Relaxed structures from a DFT study of the N vacancy at the perfect basal screw dislocation in AlN (P63mc)

They can include metastable forms and reference structures, such as a clean host or a free molecule. Learned potentials proposed many of the starting structures, and made any amorphous part.

The defect in the dipole's cell (Al288N287, charge +2, net moment 1 μB), relaxed in r2SCAN:
575
Lattice="16.2484 -14.9327 1.5532 16.1962 14.9327 -1.5536 0 0 12.4276" pbc="T T T"
N 22.733 7.185 -0.676
Al 10.139 7.758 -0.592
Al 20.933 7.782 -0.487
N 20.941 9.67 -0.462
N 20.95 4.702 -0.366
Al 11.949 5.282 -0.378
N 11.935 7.179 -0.431
N 17.338 7.174 -0.364
Al 15.541 7.765 -0.356
N 15.543 9.66 -0.36
Al 11.942 10.237 -0.448
Al 17.335 10.256 -0.358
N 15.551 4.683 -0.269
Al 17.337 5.281 -0.284
N 17.329 12.151 -0.291
Al 15.538 12.737 -0.266
N 11.93 2.195 -0.154
Al 20.913 2.813 -0.192
N 17.337 2.189 -0.094
Al 15.536 2.787 -0.116
N 15.559 -0.298 0.134
Al 17.342 0.289 0.116
N 20.948 -0.312 0.223
Al 11.956 0.294 0.166
N 3.773 2.208 0.181
N 25.497 2.181 0.213
Al 29.066 2.786 0.158
N 17.341 -2.787 0.302
Al 15.547 -2.197 0.274
Al 22.705 0.309 0.33
N 11.959 -2.792 0.362
Al 20.944 -2.213 0.395
N 10.197 -0.3 0.356
Al 10.173 -2.184 0.504
Al 7.443 2.798 0.52
N 10.16 -5.258 0.616
Al 22.753 -4.688 0.63
N 22.743 -2.777 0.609
Al 23.895 2.934 0.645
N 7.44 4.697 0.586
Al 25.503 5.33 0.572
N 26.389 -5.272 0.94
Al 6.536 -4.66 0.923
N 23.699 4.724 0.916
N 9.213 7.184 0.946
Al 23.647 7.779 0.858
N 6.524 -2.766 0.957
Al 26.408 -2.202 1.049
Al 9.226 5.278 0.959
N 20.032 7.182 1.088
Al 12.845 7.763 1.128
N 12.846 9.658 1.113
Al 20.03 10.261 1.11
N 28.185 -2.797 1.197
Al 4.733 -2.19 1.168
N 26.381 -0.305 1.195
N 9.179 2.198 1.242
N 12.855 4.688 1.203
Al 20.024 5.301 1.175
N 14.64 7.175 1.198
Al 18.232 7.775 1.178
N 18.238 9.665 1.187
Al 14.642 10.247 1.193
Al 6.48 0.335 1.301
N 18.251 4.68 1.28
Al 14.645 5.279 1.265
N 14.636 12.143 1.271
Al 18.23 12.744 1.27
N 4.72 -0.294 1.37
N 31.776 -0.298 1.429
Al 28.168 0.277 1.385
N 20.051 2.177 1.432
Al 12.842 2.793 1.385
Al 18.22 2.785 1.436
Al 1.12 0.303 1.455
N 14.633 2.193 1.451
N 14.649 -12.742 1.659
Al 18.241 -12.132 1.693
N 12.872 -0.299 1.736
N 18.256 -0.301 1.701
Al 14.649 0.293 1.667
Al 20.039 0.275 1.733
N 28.138 2.179 1.699
N 18.254 -10.231 1.838
Al 14.664 -9.654 1.844
N 14.653 -2.788 1.844
Al 18.23 -2.204 1.846
Al 4.682 2.815 1.777
Al 26.384 2.795 1.846
N 12.868 -10.253 1.9
Al 20.045 -9.635 1.93
N 14.65 -7.759 1.913
Al 18.243 -7.168 1.933
N 18.246 -5.271 1.928
Al 14.651 -4.683 1.919
N 20.024 -2.801 1.939
Al 12.861 -2.193 1.888
Al 9.221 0.284 1.901
N 6.436 2.187 1.938
N 20.046 -7.734 2.025
Al 12.86 -7.163 1.981
N 12.858 -5.274 1.999
Al 20.036 -4.7 1.995
N 9.236 -2.772 2.102
Al 23.707 -2.234 2.124
N 23.654 -0.254 2.076
N 26.373 4.67 2.085
Al 6.505 5.28 2.128
N 9.251 -7.736 2.154
Al 23.669 -7.159 2.245
N 23.671 -5.233 2.225
Al 9.248 -4.667 2.189
N 22.731 7.152 2.433
N 7.453 -5.262 2.453
Al 25.483 -4.691 2.478
Al 7.454 -2.177 2.498
Al 22.732 5.263 2.511
Al 10.14 7.757 2.514
N 25.461 -2.78 2.562
N 10.159 4.694 2.56
Al 20.938 7.775 2.621
N 20.943 9.665 2.644
N 3.825 -2.779 2.722
N 7.5 -0.284 2.709
N 20.942 4.688 2.743
Al 11.949 5.282 2.728
N 11.935 7.179 2.674
N 17.337 7.175 2.74
Al 15.539 7.766 2.749
N 15.542 9.66 2.746
Al 11.944 10.239 2.659
Al 17.334 10.257 2.748
Al 29.095 -2.204 2.776
Al 25.407 0.277 2.753
Al 10.154 2.805 2.783
N 15.549 4.685 2.835
Al 17.334 5.283 2.821
N 17.329 12.151 2.815
Al 15.538 12.738 2.839
N 29.082 -0.307 2.921
N 2.026 -0.291 2.982
Al 3.807 0.317 2.971
Al 30.87 0.29 2.998
N 11.929 2.196 2.952
N 17.324 2.19 3.008
Al 15.527 2.788 2.988
Al 20.79 2.838 2.976
N 17.339 -12.732 3.222
Al 15.553 -12.144 3.23
N 15.556 -0.3 3.24
Al 17.336 0.289 3.227
Al 11.955 0.294 3.273
N 3.773 2.208 3.287
N 25.269 2.173 3.339
Al 29.058 2.787 3.265
N 15.557 -10.247 3.383
Al 17.35 -9.649 3.399
N 17.344 -2.788 3.413
Al 15.546 -2.198 3.384
N 20.915 -0.348 3.356
N 20.956 -10.217 3.482
Al 11.977 -9.651 3.483
N 11.947 -7.76 3.54
N 17.344 -7.754 3.477
Al 15.549 -7.168 3.468
N 15.55 -5.273 3.474
Al 17.342 -4.687 3.474
N 11.958 -2.794 3.468
Al 20.859 -2.269 3.512
N 10.197 -0.301 3.462
Al 20.958 -7.156 3.594
N 20.967 -5.235 3.58
Al 11.956 -4.683 3.56
Al 10.172 -2.185 3.611
Al 7.443 2.799 3.625
Al 10.16 -7.155 3.703
N 10.158 -5.266 3.729
Al 22.754 -4.651 3.749
N 22.739 -2.642 3.73
Al 22.725 -0.342 3.659
N 7.441 4.698 3.69
Al 25.438 5.261 3.684
N 22.751 -7.744 3.771
N 26.393 -5.273 4.043
Al 6.536 -4.66 4.031
N 23.633 4.619 4.046
Al 23.64 7.77 3.963
N 6.523 -2.767 4.063
Al 9.226 5.278 4.066
N 9.214 7.185 4.053
Al 26.403 -2.199 4.162
Al 23.616 2.733 4.2
N 20.03 7.182 4.193
Al 12.845 7.762 4.234
N 12.847 9.656 4.219
Al 20.03 10.259 4.216
N 28.183 -2.795 4.302
Al 4.733 -2.189 4.275
N 26.39 -0.298 4.296
N 9.178 2.197 4.348
N 12.854 4.688 4.308
Al 20.016 5.306 4.308
N 14.641 7.175 4.304
Al 18.23 7.775 4.284
N 18.237 9.665 4.292
Al 14.642 10.247 4.3
Al 6.48 0.335 4.408
N 18.239 4.687 4.385
Al 14.644 5.279 4.372
N 14.637 12.143 4.376
Al 18.231 12.743 4.376
N 4.72 -0.294 4.476
N 31.777 -0.297 4.532
Al 28.171 0.279 4.485
N 19.971 2.176 4.528
Al 12.839 2.794 4.492
Al 1.12 0.302 4.56
N 14.629 2.194 4.558
Al 18.183 2.794 4.551
N 14.642 -12.742 4.764
Al 18.241 -12.132 4.8
N 12.869 -0.3 4.842
N 18.238 -0.308 4.813
Al 14.646 0.293 4.775
N 28.11 2.183 4.786
N 18.254 -10.232 4.945
Al 20.01 0.285 4.853
Al 4.682 2.815 4.883
N 12.865 -10.254 5.009
Al 14.661 -9.655 4.951
Al 20.045 -9.636 5.034
N 14.648 -7.76 5.019
Al 18.242 -7.17 5.04
N 18.244 -5.274 5.036
Al 14.649 -4.685 5.027
N 14.651 -2.79 4.952
Al 12.859 -2.195 4.995
Al 18.225 -2.208 4.97
Al 9.22 0.283 5.007
N 6.436 2.188 5.044
Al 26.345 2.791 4.955
N 20.044 -7.736 5.125
Al 12.857 -7.167 5.088
N 12.857 -5.278 5.105
Al 20.034 -4.705 5.129
N 20.022 -2.807 5.084
N 9.234 -2.772 5.208
N 23.748 -0.399 5.228
N 26.357 4.667 5.19
Al 6.506 5.276 5.234
N 9.229 -7.778 5.262
Al 23.669 -7.162 5.347
N 23.675 -5.234 5.319
Al 9.244 -4.667 5.296
Al 23.722 -2.286 5.388
N 22.73 7.156 5.54
N 7.451 -5.268 5.556
Al 25.495 -4.707 5.591
Al 7.453 -2.176 5.606
Al 22.716 5.267 5.628
Al 10.141 7.753 5.627
N 25.496 -2.808 5.684
N 10.16 4.691 5.665
Al 20.936 7.774 5.731
N 3.825 -2.781 5.828
N 7.499 -0.284 5.816
N 22.64 2.124 5.825
N 20.931 4.684 5.846
Al 11.949 5.281 5.836
N 11.938 7.177 5.781
N 17.336 7.177 5.847
N 20.941 9.664 5.751
Al 11.948 10.232 5.769
Al 29.097 -2.205 5.883
Al 25.466 0.242 5.89
Al 10.154 2.803 5.89
N 15.545 4.685 5.942
Al 17.33 5.286 5.933
Al 15.539 7.766 5.857
N 15.542 9.66 5.852
Al 17.335 10.256 5.856
N 17.33 12.15 5.922
Al 15.539 12.736 5.946
N 29.088 -0.304 6.022
Al 20.889 2.792 6.026
N 2.026 -0.292 6.088
Al 3.808 0.317 6.078
Al 30.875 0.291 6.101
N 11.93 2.195 6.06
N 17.309 2.189 6.121
Al 15.52 2.789 6.1
N 17.338 -12.733 6.327
Al 15.552 -12.144 6.334
N 15.549 -0.301 6.348
Al 17.327 0.29 6.337
N 20.946 -0.326 6.44
Al 11.954 0.294 6.38
N 3.773 2.207 6.393
Al 29.053 2.787 6.361
N 15.557 -10.247 6.488
Al 17.35 -9.65 6.506
N 17.336 -2.792 6.525
Al 15.543 -2.199 6.493
N 25.382 2.164 6.486
N 20.956 -10.217 6.588
Al 11.96 -9.653 6.585
N 11.942 -7.762 6.645
N 17.344 -7.755 6.585
Al 15.549 -7.169 6.575
N 15.549 -5.275 6.581
Al 17.34 -4.689 6.584
N 11.956 -2.796 6.575
Al 20.943 -2.229 6.635
N 10.196 -0.301 6.568
Al 22.705 0.281 6.587
Al 20.953 -7.175 6.703
N 20.957 -5.276 6.69
Al 11.952 -4.686 6.665
Al 10.172 -2.185 6.717
Al 7.443 2.796 6.732
Al 10.151 -7.167 6.8
N 10.154 -5.274 6.83
N 7.44 4.695 6.798
Al 25.446 5.28 6.797
N 22.754 -7.749 6.875
Al 22.749 -4.708 6.875
N 22.735 -2.811 6.869
Al 6.535 -4.663 7.137
Al 23.643 7.771 7.069
N 26.396 -5.281 7.16
N 6.523 -2.768 7.169
Al 23.67 2.783 7.215
N 23.659 4.668 7.16
Al 9.229 5.27 7.175
N 9.22 7.171 7.163
Al 26.419 -2.22 7.283
N 20.03 7.178 7.3
Al 12.846 7.759 7.343
N 12.85 9.653 7.329
Al 20.029 10.259 7.323
N 28.198 -2.806 7.413
Al 4.733 -2.191 7.382
N 26.43 -0.327 7.415
N 12.854 4.688 7.417
Al 20.019 5.29 7.402
N 14.642 7.174 7.412
Al 18.232 7.772 7.392
N 18.237 9.664 7.4
Al 14.644 10.245 7.408
Al 6.48 0.334 7.516
N 9.179 2.196 7.455
N 18.237 4.687 7.491
Al 14.644 5.279 7.481
N 14.643 12.141 7.485
Al 18.23 12.742 7.484
N 4.719 -0.295 7.583
N 31.78 -0.298 7.637
Al 28.195 0.277 7.598
N 19.992 2.182 7.611
Al 12.839 2.793 7.601
Al 18.208 2.791 7.647
Al 1.122 0.301 7.666
N 14.627 2.193 7.67
N 14.64 -12.741 7.864
Al 18.241 -12.134 7.905
N 12.868 -0.301 7.95
N 18.243 -0.306 7.912
Al 14.644 0.293 7.883
Al 20.018 0.29 7.94
N 28.149 2.18 7.901
Al 4.681 2.811 7.991
Al 26.389 2.795 8.043
N 12.861 -10.253 8.108
N 18.252 -10.235 8.051
Al 14.658 -9.655 8.054
Al 20.044 -9.642 8.144
N 14.646 -7.76 8.125
Al 18.246 -7.169 8.148
N 18.248 -5.272 8.143
Al 14.648 -4.685 8.133
N 14.649 -2.791 8.06
Al 12.858 -2.196 8.102
Al 18.239 -2.207 8.069
Al 9.22 0.282 8.114
N 20.043 -7.748 8.238
Al 12.855 -7.166 8.191
N 12.855 -5.277 8.21
Al 20.041 -4.694 8.227
N 20.034 -2.795 8.179
N 23.729 -0.321 8.23
N 6.436 2.186 8.152
N 9.235 -2.773 8.314
N 26.376 4.676 8.295
Al 6.504 5.27 8.343
N 9.236 -7.763 8.37
N 23.682 -5.276 8.438
Al 9.245 -4.67 8.4
Al 23.684 -2.22 8.421
Al 23.674 -7.181 8.462
N 22.731 7.168 8.65
N 7.452 -5.266 8.663
Al 25.479 -4.7 8.696
Al 7.454 -2.178 8.712
Al 22.724 5.28 8.723
Al 10.14 7.755 8.732
N 25.468 -2.795 8.785
N 10.161 4.687 8.775
Al 20.935 7.774 8.835
N 3.825 -2.781 8.935
N 7.5 -0.286 8.922
N 22.648 2.144 8.906
Al 11.949 5.28 8.944
N 11.937 7.177 8.89
N 20.941 9.666 8.859
Al 11.945 10.233 8.875
Al 29.103 -2.209 8.992
Al 25.462 0.251 8.961
Al 10.155 2.8 8.999
N 20.939 4.693 8.953
Al 17.333 5.283 9.038
N 17.337 7.175 8.955
Al 15.54 7.765 8.965
N 15.543 9.659 8.961
Al 17.335 10.255 8.963
N 17.33 12.15 9.03
N 29.104 -0.31 9.133
Al 20.898 2.799 9.115
N 15.547 4.685 9.05
Al 15.539 12.736 9.055
N 2.025 -0.292 9.196
Al 3.807 0.316 9.186
Al 30.885 0.291 9.21
N 11.931 2.194 9.169
N 17.323 2.19 9.225
Al 15.53 2.788 9.205
N 17.34 -12.734 9.432
Al 15.555 -12.143 9.436
Al 17.336 0.292 9.438
N 15.554 -0.3 9.454
N 20.946 -0.313 9.54
Al 11.955 0.293 9.487
N 3.772 2.206 9.502
Al 29.079 2.79 9.465
N 15.557 -10.246 9.591
Al 17.35 -9.649 9.611
N 17.341 -2.789 9.627
Al 15.547 -2.198 9.597
Al 22.706 0.296 9.635
N 25.42 2.179 9.579
N 20.955 -10.223 9.697
Al 11.971 -9.647 9.69
N 17.344 -7.754 9.691
Al 15.55 -7.168 9.68
N 15.55 -5.273 9.687
Al 17.343 -4.686 9.688
N 11.957 -2.794 9.682
Al 20.948 -2.216 9.728
N 10.196 -0.301 9.675
N 11.948 -7.756 9.753
Al 20.956 -7.172 9.808
N 20.963 -5.27 9.792
Al 11.955 -4.683 9.771
Al 10.172 -2.185 9.823
Al 7.443 2.796 9.841
Al 10.158 -7.156 9.904
N 10.158 -5.266 9.937
N 22.744 -2.783 9.95
N 7.441 4.694 9.908
Al 25.465 5.298 9.894
N 22.751 -7.761 9.987
Al 22.757 -4.69 9.964
Al 6.535 -4.661 10.242
Al 23.721 2.809 10.208
Al 23.648 7.785 10.172
N 26.394 -5.276 10.264
N 6.523 -2.767 10.276
N 23.675 4.68 10.263
Al 9.229 5.272 10.281
N 9.218 7.174 10.269
Al 26.411 -2.215 10.374
N 20.031 7.18 10.409
N 12.847 9.655 10.436
Al 20.029 10.261 10.429
N 28.192 -2.804 10.518
Al 4.733 -2.19 10.489
N 26.431 -0.32 10.501
N 12.856 4.688 10.525
Al 20.023 5.293 10.503
N 14.641 7.174 10.52
Al 12.846 7.761 10.45
Al 18.233 7.772 10.499
N 18.237 9.664 10.508
Al 14.642 10.246 10.515
Al 6.48 0.334 10.623
N 9.179 2.196 10.563
N 18.243 4.687 10.6
Al 14.646 5.278 10.588
N 14.637 12.143 10.593
Al 18.231 12.743 10.591
N 4.719 -0.295 10.691
Al 28.199 0.278 10.696
N 20.014 2.193 10.729
Al 12.843 2.793 10.708
N 31.778 -0.298 10.751
Al 1.121 0.302 10.777
N 14.634 2.194 10.777
Al 18.222 2.791 10.751
N 14.658 -12.742 10.972
Al 18.24 -12.134 11.012
N 18.251 -0.303 11.017
Al 14.649 0.294 10.989
Al 20.028 0.296 11.042
N 28.176 2.181 11
N 12.871 -0.299 11.057
Al 4.682 2.814 11.098
Al 26.435 2.812 11.115
N 12.872 -10.249 11.214
N 18.252 -10.235 11.157
Al 14.666 -9.652 11.161
Al 20.044 -9.641 11.25
N 14.651 -7.758 11.232
N 18.25 -5.269 11.249
Al 14.651 -4.683 11.239
N 14.652 -2.788 11.165
Al 12.86 -2.194 11.208
Al 18.243 -2.204 11.17
Al 9.22 0.282 11.222
N 20.043 -7.745 11.343
Al 12.861 -7.162 11.297
Al 18.246 -7.167 11.253
N 12.858 -5.273 11.317
Al 20.043 -4.691 11.324
N 20.038 -2.791 11.277
N 23.728 -0.298 11.341
N 6.436 2.186 11.26
N 9.236 -2.768 11.421
N 26.389 4.69 11.395
N 9.242 -7.75 11.476
N 23.681 -5.268 11.539
Al 9.248 -4.663 11.506
Al 23.683 -2.203 11.497
Al 6.506 5.277 11.45
Al 23.673 -7.176 11.563
N 7.454 -5.256 11.77
Al 25.478 -4.691 11.798
Al 7.454 -2.177 11.819
Al 22.723 5.311 11.81
N 25.464 -2.782 11.888
N 10.16 4.69 11.882
N 3.825 -2.78 12.042
N 7.5 -0.285 12.03
Al 25.473 0.253 12.035
Al 29.097 -2.206 12.098
N 22.649 2.144 12.09
Al 10.155 2.802 12.105
N 29.085 -0.307 12.248
N 2.025 -0.292 12.305
Al 3.807 0.317 12.293
Al 30.874 0.29 12.321
N 17.341 -12.733 12.543
Al 15.555 -12.144 12.549
N 15.558 -10.246 12.701
Al 17.351 -9.649 12.718
N 20.956 -10.217 12.804
Al 11.986 -9.64 12.796
N 17.345 -7.753 12.798
Al 15.551 -7.167 12.788
N 15.551 -5.272 12.794
Al 17.342 -4.685 12.792
N 11.954 -7.751 12.859
Al 20.956 -7.17 12.911
N 20.962 -5.267 12.895
Al 11.958 -4.68 12.879
Al 10.166 -7.145 13.008
N 22.754 -7.749 13.095
